We ran r2SCAN+rVV10 on the La₂O₃(0001)–Ni(001) interface (remark: this method failed a lab check: a work of adhesion's change between two substrates) and found that its work of separation is 1.52 J/m², its work of adhesion (at most twice the metal's surface energy) is 1.52 J/m² and its contact angle is 119 degrees.
We ran r²SCAN on an interstitial fluorine atom at the interface of In₀.₅Al₀.₅As grown on (001)-oriented InP (1.43×10¹⁴/cm²) and found that its energy relative to the main interface site (as an interstitial, in the interior of InP) is 0.59 eV, its energy relative to the main interface site (as an interstitial, in the interface) is 0.00 eV and its energy relative to the main interface site (as an interstitial, in the interior of In0.5Al0.5As) is 0.00 eV.
We ran r²SCAN on a CoSi/4H-SiC(0001̄) Schottky contact and found that its interface energy is 2.08 J/m².
We ran r2SCAN+rVV10 on Pm3̄m LaZn(110)/Pm3̄m NdZn(110) and found that its work of separation is 2.10 J/m², its shortest distance across is 3.15 Å and its contact potential is -0.28 eV.